Task: estimate the PBEsol result for rutile SnO2 (space group P42/mnm).
Answer: B_0 194 GPa
Measurements on it find a bulk modulus of 203 GPa (polycrystal, 293 K, adiabatic).

Q: What does SevenNet-0 (machine-learned potential) give for SnGe (space group P63mc)?
A: The B_0 is 41 GPa.

Q: What does PET-OMat-S (machine-learned potential) give for VWSi4 (space group Amm2)?
A: The B_0 is 182 GPa.

Task: estimate the MACE-MPA-0 (machine-learned potential) result for Ni8GeSi7 (space group Pm).
Answer: B_0 161 GPa

Q: What does PET-OMat-S (machine-learned potential) give for Co5Ni2Cu (space group P3m1)?
A: The B_0 is 172 GPa.

Q: What does SevenNet-l3i5 (machine-learned potential) give for Cd5ZnSSe5 (space group Pm)?
A: The B_0 is 47 GPa.

Task: estimate the PET-OMat-S (machine-learned potential) result for MnFe2Ni3 (space group Pmma).
Answer: B_0 109 GPa

Q: What does SevenNet-l3i5 (machine-learned potential) give for LiNbOH3 (space group P-1)?
A: The B_0 is 60 GPa.